{"compound": "baddeleyite-type HfO2", "system": "Ru_{i} defect, charge +3, spin 1/2, about Ci symmetry, nucleus: O with 1 Ru at 2.01 Å and 3 Hf at 2.13 to 2.22 Å, 2.01 Å from the atom with the most spin, mean of 2 alike", "method": "HSE06 hybrid DFT", "principal component of A(¹⁷O) with the smallest absolute value [MHz]": 2.74, "¹⁷O principal hyperfine coupling constant (middle by magnitude) [MHz]": 4.67, "¹⁷O A-tensor eigenvalue of largest magnitude [MHz]": -16.6, "A_iso^core(¹⁷O) [MHz]": 4.05}
{"compound": "monoclinic ZrO2", "system": "Zr_{i} defect, charge +3, spin 1/2, about C1 symmetry, nucleus: O with 3 Zr at 2.01 to 2.10 Å, 4.0 Å from the atom with the most spin", "method": "HSE06 hybrid DFT", "principal component of A(¹⁷O) with the smallest absolute value [MHz]": 1.69, "¹⁷O principal hyperfine coupling constant (middle by magnitude) [MHz]": 2.11, "¹⁷O A-tensor eigenvalue of largest magnitude [MHz]": -6.61, "A_iso^core(¹⁷O) [MHz]": 1.70}